A gain peak (mostly the Ge-H stretch of GeH bonded to two Ge) in the infrared difference spectrum (after less before, reacting groups only, field normal to the surface, 20 cm-1 line width) of the step GeH3* → GeH* + H2(g) (at two bonded surface atoms (Ge-GeH3 and Ge-H)) on otherwise hydrogen-covered germanium (110) face (computational cell 1.4 nm² in area) was studied in r2SCAN+rVV10 (remark: not checked against measurements; the product may have lower forms), where its height-matched single-line IR intensity gained per simulation cell equals 6.5 km/mol.
Within DD-RSH-CAM, a Fe interstitial defect in yttrium aluminum garnet (YAG) (remark: this charge state isn't settled) is found to have a d_min(Fe–O), q = +6 of 1.85 angstrom.